Calculated properties

PBE run on ordered CdSe₀.₅Te₀.₅ in P3m1, (0001) plane strained biaxially by +0.8% finished: energy relative to the unstrained cell = 0.688 meV/atom, mean in-plane stress, positive in tension = 0.543 GPa
r²SCAN run on ZrSn₃S₈, freestanding sheet finished: calculated smallest direct gap = 1.557 eV
SevenNet-0 (machine-learned potential) run on InGa₂AlO₆ in R3, (0001) plane strained biaxially by +2.4% finished: volume = 10.8 Å³ per atom
PBEsol run on IrCo3 in P-6m2, +2% biaxial strain in the (0001) plane, other dimensions held finished: magnetic moment = 1.30 μB per atom
PBE run on ordered NiGe₀.₂₅Si₀.₇₅ in Pm (remark: doubtful) finished: density of states at the Fermi level = 0.255 states/eV per atom
PBE run on PrFe₄Si₂ in Pnma finished: lattice constant a = 11.96 Å, lattice constant b = 4.061 Å, lattice constant c = 8.728 Å
PET-OMat-S (machine-learned potential) run on Ga₂ScInO₆ in R3, (0001) plane strained biaxially by -3% finished: volume = 10.9 Å³ per atom
BLYP run on In3GaNAs3 in R3m finished: volume = 27.2 Å³ per atom
PBE run on K₂TaNbO₆ in P4/mmm, (110) plane strained biaxially by +1% (remark: without LO-TO splitting) finished: highest zone-center phonon = 755 cm⁻¹
MACE-MPA-0 (machine-learned potential) run on zincblende ZnS finished: energy relative to the P3m1 structure = -1.77 meV/atom
SevenNet-0 (machine-learned potential) run on PtZnSn2 in P-3m1 finished: shear modulus (Hill average) = 14.90 GPa, Young's modulus (Hill average) = 41.70 GPa, elastic constant C11 = 80.40 GPa, elastic constant C12 = 61.79 GPa, elastic constant C13 = 47.93 GPa, elastic constant C33 = 159.4 GPa
PBEsol run on ordered Sc₀.₇₅Al₀.₂₅N in Cmmm, uniaxially strained by -1% along [001] finished: volume = 10.4 Å³ per atom
PBE+SOC run on rocksalt YSb, using the YBi cell parameters finished: calculated band gap = 0.00 eV
PBEsol run on HgCdSeTe in P4/mmm (remark: doubtful) finished: mean Fermi velocity = 7.103 10⁵ m/s
Tersoff (force field) run on Ge7Si5 in Cm finished: shear modulus (Hill average) = 56.37 GPa, Young's modulus (Hill average) = 138.3 GPa, Poisson's ratio (Hill average) = 0.227, Vickers hardness (empirical estimate) = 8.511 GPa, longitudinal speed of sound in a polycrystal = 6.181 km/s, transverse speed of sound in a polycrystal = 3.673 km/s
PBE run on CdZnO2 in P3m1, on the lattice of MgZnO2 (remark: doubtful: the gap is so narrow that the bands may be crossed or inverted) finished: calculated smallest direct gap = 0.048 eV